DFT results

Within r2SCAN with HSE06 band edges, vanadium substituting for Ta in monoclinic RbTaO3 (site 4i at 0.26 0 0.7) (remark: further charges may be stable) is found to have an unpaired electron count at charge +3 of 1, an unpaired electron count at charge +1 of 1, an unpaired electron count at charge 0 of 0.00, an unpaired electron count at charge -1 of 1 and an unpaired electron count at charge -2 of 2.